Calculated properties

r2SCAN+rVV10 predicts that a RuAl(110) coating on Al2O3(11−20) (corundum structure) has an equilibrium interfacial distance d0 of 1.70 Å. r2SCAN+rVV10 gives a RuAl(110) coating on BeO(10−10) (wurtzite structure) an equilibrium interfacial distance d0 of 2.26 Å. r2SCAN+rVV10 gives an Au(111) coating on NaF(001) (rock salt structure) an equilibrium interfacial distance d0 of 3.00 Å. r2SCAN+rVV10 gives a Sb(0001) coating on MgO(001) (rock salt structure) an equilibrium interfacial distance d0 of 3.34 Å.